F6 Sb1 Tl1 (space group R-3) was studied in HSE06, where its calculated minimum vertical gap between the valence and conduction bands equals 5.68 eV.
Y3Zr7Pt6 (space group Amm2) was studied in r2SCAN, where its crystallographic density D_x equals 10.31 g/cm^3, its cohesive energy equals 6.34 eV per atom and its D(E_F) equals 1.036 per eV per atom.
Within r2SCAN+rVV10 with independent particles and HSE06's gap, where absorption reaches 1 per μm, CsCdPO4 (space group P63) (gap: HSE06, wavelength: 589, thickness: 500) (remark: by direct transitions alone, 0.88 eV above the indirect gap) is found to have a photon energy at α = 1 × 10⁴ cm⁻¹ of 5.94 eV.
Within r2SCAN, Bi1 Pt2 Sb1 (space group P-6m2) is found to have a formation enthalpy of -0.34 eV per atom.
Within r2SCAN+U, at the ground state's structure, monticellite (CaMgSiO4) (space group Pnma) is found to have a Eu²⁺ 5d level depth below the CBM (est.) of 0.12 eV.
Within r2SCAN, LuAlS3 (space group Pnma) is found to have a crystallographic density D_x of 3.99 g/cm^3, a formation energy ΔE_cp relative to the most competing phases of 11 meV per atom and a cohesive energy of 5.13 eV per atom.
N5 Ti4 (space group C2/m) was studied in r2SCAN, where its formation enthalpy equals -1.74 eV per atom.
Within r2SCAN+rVV10, F7 Sb1 Zn1 (space group Imma) is found to have a calculated energy band gap of 3.94 eV.
An interstitial H atom in Al20 Sc1 V2 (space group Fd-3m) was studied in r2SCAN, where its binding energy for single-H insertion equals -0.67 eV, its excess volume of the cell with one added H atom over the pristine cell equals 3.7 Å3 and its change in the cell's net magnetic moment due to a single hydrogen interstitial equals 0.00 μB.
Within PBE, the (010) surface of CrB-type VB is found to have an E_vac − E_F of 3.82 eV.
AlInAs₂ grown anion-first on Al₃GaAs₂Sb₂ that is strained by −2% was studied in LDA (remark: positive if it keeps its carrier in the second material), where its valence-band lineup equals 0.283 eV and its conduction-band offset ΔE_c equals -0.0172 eV.
Ba1 Zn2 (space group Imma) was studied in r2SCAN, where its average volume per atom equals 25.7 Å³/atom.
As2 Nd1 Rh2 (space group P4/nmm) was studied in r2SCAN, where its formation enthalpy equals -1.03 eV per atom.
InSe: monolayer InSe with 1 F and 2 O added, structure cb125a was studied in PBEsol, where its energy relative to the starting structure equals -4.30 eV.
K4 O4 Si1 (space group C2/c) was studied in r2SCAN, where its crystallographic density D_x equals 2.60 g/cm^3, its formation energy ΔE_cp relative to the most competing phases equals -43 meV per atom and its cohesive energy equals 4.37 eV per atom.
Within r2SCAN, Mn2 Ni3 Sn2 (space group P-4m2) is found to have an average volume per atom of 15.1 Å³/atom.
Sb on Te's site in In2Te3 (space group Cc) was studied in r2SCAN, against HSE06's band edges, where its donor CTL below the CB minimum equals 1.12 eV, its height of the impurity acceptor level above the valence-band edge equals 0.35 eV and its distance of the deepest charge transition level from the closer band edge equals 0.35 eV.
Within r2SCAN ΔSCF with a full core hole, the Cl–Si–Si–CH₃ surface dimer under +1% strain is found to have a Si 2p core-level shift of the left atom of 0.82 eV.
ZnTe with 10^16.75 arsenic dopant atoms per cubic centimetre, synthesized at 750 °C with the anion share set to 0.35 was studied in HSE (33% exact exchange) defect energies in mass action (remark: an upper limit), where its log10 of the compensating charge concentration in cm⁻³ equals 12.
The (0001) surface of Cs1 Sb4 Sn1 V3 (space group P6/mmm) was studied in r2SCAN+rVV10, where its γ_surf equals 0.30 J/m2.
Ge1 I2 La2 (space group R-3m) was studied in rev-vdW-DF2, where its crystallographic density D_x equals 5.41 g/cm^3 and its formation energy ΔE_cp relative to the most competing phases equals -10 meV per atom.
The (001) surface of Mg2HfRh (space group P4/nmm) was studied in PET-MAD (on structures that it relaxed, not DFT), where its activation energy for dissociative chemisorption of N₂(g) (ML potential energies and geometries) equals 0.61 eV and its ΔE‡(N₂* dissociation, MLIP//MLIP) equals 0.30 eV.
Within LDA, dilute Nb in Cu (565 °C, −1.5 GPa) (remark: positive pressure is hydrostatic tension) is found to have a vacancy-impurity binding energy E_B of 0.199 eV, a solute relaxation volume (ΔV_rel) of 8.28 Å3, an attempt frequency ν_0 of 5.53 THz and a log10 solute diff. coeff. (cm2/s) of -14.15.
Ca2 Cl1 P1 (space group I4₁/amd) was studied in r2SCAN+rVV10, where its total magnetic moment per atom equals 0.00 μ_B/atom.